| Crystal | Space group | Case | Functional | Remark | Result |
|---|---|---|---|---|---|
| alpha-aluminium oxide | - | osmium-for-aluminum substitution, charge 0, spin 1/2, about C3 symmetry, nucleus: O with 3 Al at 1.82 to 1.96 Å and 1 Os at 2.02 Å, 2.02 Å from the atom with the most spin, mean of 3 alike | r2SCAN on HSE06 geometries | in a test radical the isotropic part was over 25% off the all-electron value | isotropic ¹⁷O hyperfine coupling a -6.60 MHz; axial ¹⁷O hyperfine coupling b (A∥ = a + 2b) -5.52 MHz |
| monoclinic ZrO2 | P21/c | Cl on O's site next to La on Zr's site, charge +1, spin 1/2, on the O site with 3 Zr at a mean 2.09 Å, about C1 symmetry, nucleus: O with 4 Zr at 2.17 to 2.28 Å, 2.8 Å from the atom with the most spin | DD-PBE0 on HSE06 geometries | this charge is never the stable one | isotropic ¹⁷O hyperfine coupling a -4.96 MHz; axial ¹⁷O hyperfine coupling b (A∥ = a + 2b) -4.40 MHz; quadrupole coupling eQVzz/h of ¹⁷O -0.94 MHz; net spin on the atom (in its Voronoi cell) 0.024 electrons |
| A-lanthanum(III) oxide | - | silicon-for-lanthanum substitution neighboring a missing oxygen atom, charge 0, spin 1/2, on the O site with 4 La at a mean 2.39 Å, about Cs symmetry, nucleus: O with 4 La at 2.36 to 2.41 Å, 4.66 Å from the atom with the most spin | HSE06 | this charge is never the stable one | isotropic ¹⁷O hyperfine coupling a -1.83 MHz; axial ¹⁷O hyperfine coupling b (A∥ = a + 2b) -1.67 MHz; net spin on the atom (in its Voronoi cell) 0.027 electrons; net p spin on the atom (in its PAW sphere) 0.007 electrons |
| hafnium dioxide (HfO2) | Pca21 | silicon-for-hafnium substitution neighboring a zirconium-for-hafnium substitution, charge -1, spin 1/2, about C1 symmetry, nucleus: O with 1 Si at 1.71 Å and 2 Hf at 2.11 to 2.23 Å, 1.71 Å from the atom with the most spin | PBEsol on HSE06 geometries | the electron may be partly the host's own | isotropic ¹⁷O hyperfine coupling a -49.2 MHz; axial ¹⁷O hyperfine coupling b (A∥ = a + 2b) -7.10 MHz; quadrupole coupling eQVzz/h of ¹⁷O 3.06 MHz; net spin on the atom (in its Voronoi cell) 0.048 electrons |
| HfZrO4 | Pc | Si on Hf's site next to interstitial O, polar orthorhombic phase, Hf and Zr in alternate (001) planes, charge -1, spin 1/2, about C1 symmetry, nucleus: O with 1 Si at 1.75 Å, 1 O at 1.98 Å and 2 Zr at 2.14 to 2.29 Å, part of the defect and with the most spin | PBEsol on HSE06 geometries | this charge is never the stable one | isotropic ¹⁷O hyperfine coupling a -47.8 MHz; axial ¹⁷O hyperfine coupling b (A∥ = a + 2b) -72.7 MHz; net spin on the atom (in its Voronoi cell) 0.442 electrons |
| B4 zinc(II) oxide | - | lithium-for-zinc substitution neighboring a nitrogen-for-oxygen substitution, charge -1, spin 1/2, about C3v symmetry, nucleus: O with 4 Zn at 1.95 to 1.99 Å, 3.28 Å from the atom with the most spin, mean of 6 alike | r2SCAN on HSE06 geometries | in a test radical the isotropic part was over 25% off the all-electron value | isotropic ¹⁷O hyperfine coupling a 2.28 MHz; axial ¹⁷O hyperfine coupling b (A∥ = a + 2b) -0.17 MHz |
| cubic yttrium(III) oxide | - | nitrogen-for-oxygen substitution neighboring a missing yttrium atom, charge -3, spin 1/2, on the Y site with 6 O at a mean 2.28 Å, about C1 symmetry, nucleus: O with 4 Y at 2.23 to 2.43 Å, 2.87 Å from the atom with the most spin | HSE06 | - | isotropic ¹⁷O hyperfine coupling a -4.15 MHz; axial ¹⁷O hyperfine coupling b (A∥ = a + 2b) -2.77 MHz; quadrupole coupling eQVzz/h of ¹⁷O 0.67 MHz; field-gradient asymmetry η 0.42; net spin on the atom (in its Voronoi cell) 0.016 electrons; net s spin on the atom (in its PAW sphere) 0.001 electrons |
| rutile TiO2 | P42/mnm | Co on Ti's site, charge +1, spin 1, about C1 symmetry, nucleus: O with 1 Co at 1.81 Å and 2 Ti at 2.21 to 2.23 Å, with the most spin, mean of 2 alike | PBEsol on HSE06 geometries | this charge is never the stable one | isotropic ¹⁷O hyperfine coupling a -9.38 MHz; axial ¹⁷O hyperfine coupling b (A∥ = a + 2b) -32.8 MHz; quadrupole coupling eQVzz/h of ¹⁷O -2.06 MHz; net spin on the atom (in its Voronoi cell) 0.437 electrons |